DFT results

With r2SCAN, we obtain for an O atom (neighbours Ga at 1.86 Å (which has 4 O), Ga at 1.87 Å (3 O), Ga at 1.94 Å (4 O); 3.0 Å from the defect) at an O vacancy with two H 3.0 Å away (charge +1; as H2; the missing O was bonded to 1 Ga and 2 Zn; the metals nearest to the vacant site are Ga at 1.8 Å, Zn at 2.6 Å, Zn at 2.8 Å, In at 3.1 Å and Ga at 3.7 Å) in InGaZnO4 (amorphous, low density, 4.75 g/cm³) (remark: a learned potential made the glass; the structure isn't a minimum in HSE06; this form is never the stable one in HSE06) a net s spin on the atom (in its PAW sphere) of 0.005 electrons and a net p spin on the atom (in its PAW sphere) of 0.054 electrons.